First-principles data

CN2S2F2 in Fmm2 | r2SCAN+D4 | volume per atom: 16 Å³ per atom
AgCoF4 in Cmmm | r2SCAN+U | magnetization M: 0.0 μB/atom
AcHCl2 in P63/mmc | r2SCAN | ε∞ (r2SCAN): 3.06
CuGe4P3 in Amm2 | PBE | volumetric mass density: 4.48 g/cm3 | energy relative to competing phases: -9 meV/atom | atomization energy per atom: 3.69 eV per atom | density of states at the Fermi energy: 0.057 per eV per atom
Li2OsO4 in P-421m | r2SCAN | volume per atom: 9 Å³ per atom
NiB2O4 in C2/c | r2SCAN+U | magnetization M: 0.0 μB/atom
CsKV2F6 in P63/mmc | r2SCAN+U | volumetric mass density: 4.06 g/cm3
NaMnGe in P4/nmm | LDA, by a search for non-collinear orders | M_tot (noncollinear): 0.00 μB per formula unit